First-principles data

T-YTaO4 (I41/a, #88)
functional: DFT (r2SCAN)
remark: elastically unstable
elastic modulus c16: -71.0 GPa

Zr4Al11Si (Pmmm, #47)
functional: DFT (r2SCAN)
elastic modulus c11: 219 GPa
elastic modulus c12: 70.0 GPa
elastic modulus c13: 55.6 GPa
elastic modulus c22: 216 GPa
elastic modulus c23: 50.4 GPa
elastic modulus c33: 218 GPa

Y6UO12 (R-3)
functional: DFT (r2SCAN)
elastic modulus c11: 233 GPa
elastic modulus c12: 125 GPa
elastic modulus c13: 89.2 GPa
elastic modulus c33: 249 GPa
elastic modulus c44: 68.7 GPa
elastic modulus c14: -15.0 GPa

TaV5C4 (C2/m)
functional: DFT (r2SCAN)
elastic modulus c46: -48.6 GPa

Y4IrCu3 (Pmm2)
functional: DFT (r2SCAN)
elastic modulus c11: 100 GPa
elastic modulus c12: 66.7 GPa
elastic modulus c13: 62.2 GPa
elastic modulus c22: 114 GPa
elastic modulus c23: 71.8 GPa
elastic modulus c33: 108 GPa

BaSrTeS (R3m)
functional: r2SCAN+rVV10
elastic modulus c11: 70.2 GPa
elastic modulus c12: 22.6 GPa
elastic modulus c13: 29.5 GPa
elastic modulus c33: 65.1 GPa
elastic modulus c44: 33.7 GPa
elastic modulus c14: 10.2 GPa

Ni2CuBi4 (Cmcm, #63)
functional: r2SCAN+rVV10
elastic modulus c11: 118 GPa
elastic modulus c12: 35.6 GPa
elastic modulus c13: 20.1 GPa
elastic modulus c22: 160 GPa
elastic modulus c23: 20.9 GPa
elastic modulus c33: 51.4 GPa

SrCdP4O12 (P21/c)
functional: DFT (r2SCAN)
elastic modulus c46: 6.7 GPa

La4Pt3Au5 (Pm, #6)
functional: DFT (r2SCAN)
elastic modulus c11: 120 GPa
elastic modulus c12: 87.5 GPa
elastic modulus c13: 64.8 GPa
elastic modulus c22: 128 GPa
elastic modulus c23: 88.8 GPa
elastic modulus c33: 150 GPa

La4Zn2N (C2/m)
functional: DFT (r2SCAN)
elastic modulus c46: 2.2 GPa

La2WO6 (P212121, #19)
functional: DFT (r2SCAN)
elastic modulus c11: 191 GPa
elastic modulus c12: 86.6 GPa
elastic modulus c13: 98.1 GPa
elastic modulus c22: 175 GPa
elastic modulus c23: 81.0 GPa
elastic modulus c33: 176 GPa

Bi4O7 (P-1, #2)
functional: DFT (r2SCAN)
elastic modulus c44: 42.0 GPa
elastic modulus c55: 50.9 GPa
elastic modulus c66: 31.7 GPa
elastic modulus c14: 6.1 GPa
elastic modulus c15: -2.7 GPa
elastic modulus c16: -12.5 GPa

Mg2In2Bi (P-1, #2)
functional: r2SCAN+rVV10
elastic modulus c45: 0.2 GPa
elastic modulus c46: -0.3 GPa
elastic modulus c56: -8.0 GPa

RhPSe (Pca21, #29)
functional: DFT (r2SCAN)
elastic modulus c11: 343 GPa
elastic modulus c12: 66.7 GPa
elastic modulus c13: 66.2 GPa
elastic modulus c22: 311 GPa
elastic modulus c23: 62.5 GPa
elastic modulus c33: 349 GPa

Sm2Si2O7 (P21/c)
functional: DFT (r2SCAN)
elastic modulus c11: 268 GPa
elastic modulus c12: 50.2 GPa
elastic modulus c13: 57.1 GPa
elastic modulus c22: 199 GPa
elastic modulus c23: 68.3 GPa
elastic modulus c33: 246 GPa

BaLaCl5 (C2/c, #15)
functional: r2SCAN+rVV10
elastic modulus c44: 11.7 GPa
elastic modulus c55: 24.9 GPa
elastic modulus c66: 13.3 GPa
elastic modulus c15: 7.3 GPa
elastic modulus c25: 4.7 GPa
elastic modulus c35: 3.8 GPa